DFT results

Within HISS, oxygen vacancy (V_O) close to the interface between amorphous SiO2 and amorphous InGaZnO4 (0.1 Å into the amorphous SiO2 from interface 2, at a site bonded to 2 In + 1 Si) (remark: one site in one model; shallow levels aren't counted; a nearby site is lower; a lower state of another sort isn't counted) is found to have a stable charge with the Fermi level at the VBM of amorphous InGaZnO4 of 2 e and a stable charge with the Fermi level at the CBM of amorphous InGaZnO4 of 0.00 e. an O vacancy with 2 neighboring O replaced by 2 N, near the a-Al2O3/a-InGaZnO4 interface (0.4 Å into the amorphous Al2O3 from interface 2) was studied in TASK (remark: one site in one model; shallow levels aren't counted; a nearby site is lower; a lower state of another sort isn't counted; the defect moves or rebonds away from this site; includes a wider rearrangement of the stack), where its stable charge with the Fermi level at the VBM of amorphous InGaZnO4 equals 4 e and its stable charge with the Fermi level at the CBM of amorphous InGaZnO4 equals 0.00 e.